Calculated properties

We ran SOGGA on neutral antisite Ru on the W sublattice (site 3 of 3) in Ta₆W₅Ru (Immm, orthorhombic) (simulation box of 24 atoms) and found that its density of states N(E) averaged over approximately EF ± 0.4 eV is 0.509 states/eV per atom.

When Sb substituting for P (site 1 of 4) in In3GaP2As2 (R3m) (1 in 12) is calculated with HSE (remark: doubtful: it includes the strain energy of another functional's geometry), the substitution energy E_sub is 0.6 eV.

We ran r²SCAN on Bi substituting for Sn (next to 3 Ge and 1 Sn) in Sn₅SiGe₆ (P1, triclinic) (1 in every 10 substituted) and found that its a-axis length is 4.309 Å, its b lattice parameter is 7.473 Å, its lattice constant c is 11.34 Å, its mean distance between the dopant and its 4 nearest neighbours is 2.794 Å and its ΔV_atom/V_atom is 1.859 %.

We ran SevenNet-0 (machine-learned potential) on a neutral H interstitial defect in Pd₂Ni (I4/mmm, tetragonal) (supercell of 27 atoms, under palladium-rich conditions) and found that its energy of formation is -0.2 eV.

We ran HSE on neutral antisite Mo on the Se sublattice in a sheet of ordered MoSe₀.₅Te₁.₅ (simulation box of 36 atoms) and found that its density of states N(E) averaged over approximately EF ± 0.4 eV is 0.236 states/eV per atom.

When Au4Ag2Li2Cd (C2/m) is calculated with GGA-PBEsol, the volume per atom is 16 Å^3/atom.

When the (100) face of Fr₂NbSeBr₅ (I4mm, tetragonal) (7.6 Å thick layer) is calculated with HSE12, the calculated lowest direct band-gap energy E_dir is 2.976 eV.

When a slab model of the (010) surface of Hf₂TiIrO₈ (approximately 10 Å in thickness, {110}-oriented in the parent tetragonal frame, sulfur in place of the outermost oxygen) is calculated with HSE, the magnetic moment is 0.1 μB/atom.

When the (11-20) face of Ir₂Co₃Ag (P3m1, trigonal) (6.6 Å thick layer) is calculated with HSE, the E_vac − EF is 4.4 eV.

When LaScAl₄ (F-43m, cubic) is calculated with GGA-PBEsol, the density of states N(E) averaged over approximately EF ± 0.4 eV is 0.616 states/eV per atom.

We ran GGA-PBEsol on V₃Mo₃Al (P-1, triclinic) and found that its density of states N(E) averaged over approximately EF ± 0.4 eV is 0.834 states/eV per atom.

When a 2D sheet of LiSnBr₃ (Cmc2₁, orthorhombic) (2-layer) is calculated with rev-vdW-DF2, the E_vac − E_VBM is 6.6 eV.

We ran HSE on the (100) surface of LaRhNiSnAs (P4/nmm) (4.3 Å film) (remark: doubtful: it includes the strain energy of another functional's geometry) and found that its surface energy is 1.1 J m-2.

When CoRhAs2 (Pmn21) is calculated with HSE, the calculated bandgap energy is 0.0 eV.

We ran LDA on a 2D sheet of InAlS₃ (Cmc2₁, orthorhombic) (1 ML) and found that its electron affinity χ is 4.8 eV.

We ran r²SCAN+SOC on the (110) face of MoPt₂Cu (P4/mmm, tetragonal) (3.9 Å thick layer) (remark: doubtful: it includes the strain energy of another functional's geometry) and found that its surface energy is 2.3 J m-2.

We ran r²SCAN on BiAsSe (Pnma) and found that its a-axis length is 8.213 Å, its b lattice parameter is 3.892 Å, its lattice constant c is 10.33 Å, its D_calc is 7.298 g/cm3, its mean distance to the closest neighbouring atom is 2.682 Å and its shortest nearest-neighbor distance is 2.525 Å.

We ran r²SCAN on the (010) face of LiVTiSe₄ (Cm, monoclinic) (3.5 Å thick layer) and found that its magnetic moment is 0.3 μB/atom.

We ran HSE on Ca₂MgPd₂ (Immm, orthorhombic) and found that its density of states N(E) averaged over approximately EF ± 0.2 eV is 0.334 states/eV per atom.

We ran r²SCAN on Ti3MnRh2 (P4/mmm) and found that its a-axis length is 3.047 Å and its lattice constant c is 9.114 Å.

When the (11-20) surface of RbNaHg2Br6 (R-3) (7.1 Å film) is calculated with HSE (remark: doubtful: it includes the strain energy of another functional's geometry), the surface energy is 0.0 J m-2.

When Mg₃Zr₄ (I4/mmm, tetragonal) is calculated with PET-MAD-S 1.6 (machine-learned potential), the volume per atom is 23 Å^3/atom.

We ran LDA on Si substituting for O in antifluorite Li₂O (1 in every 16 substituted) and found that its net μ_spin per cell is 2 μB and its largest single-site spin moment (m_max) is 0.480 μB.

When Sr substituting for Cs (site 2 of 3) in ordered Cs₁.₅K₀.₅S (P-4m2, tetragonal) (1 in every 12 substituted) is calculated with SevenNet-l3i5 (machine-learned potential), the substitution energy E_sub is -1.1 eV.

When P substituting for Si in a sheet of SiC (6.25% P) is calculated with WC, the net μ_spin per cell is 0.998 μB and the largest single-site spin moment (m_max) is 0.166 μB.

We ran r²SCAN on the (11-20) face of AuCoO₂ (R-3m, rhombohedral) (7.2 Å thick layer) and found that its magnetic moment is 0.4 μB/atom.

We ran GGA-PBEsol on a neutral H interstitial defect in SrGa₆ (P4/mmm, tetragonal) (simulation box of 28 atoms) and found that its density of states N(E) averaged over approximately EF ± 0.4 eV is 0.313 states/eV per atom.

When Mg substituting for Bi in BaAu₂Bi₄ (P4₂/mnm, tetragonal) (12.5% Mg substitution) is calculated with PBEsol+D3(BJ), the density of states N(E) averaged over approximately EF ± 0.4 eV is 0.436 states/eV per atom.

We ran r²SCAN on Sn₇GeSi₆ (R3m, rhombohedral) and found that its a-axis length is 4.249 Å and its lattice constant c is 73.64 Å.

When the (101) face of SrAl₂Te₄ (P4/nbm, tetragonal) (7.7 Å thick layer) is calculated with HSE, the calculated bandgap energy is 2.5 eV.

We ran WC on the (001) face of MnFe₂ (Fmmm, orthorhombic) (11.9 Å thick layer) and found that its density of states N(E) averaged over approximately EF ± 0.2 eV is 1.248 states/eV per atom, its spin polarization P close to the Fermi level is 32.67 % and its largest single-site spin moment (m_max) is 2.176 μB.

When the (110) face of Mn₂CoZn (F-43m, cubic) (6.0 Å thick layer) is calculated with AM05 (remark: doubtful), the magnetic moment is 1.0 μB/atom.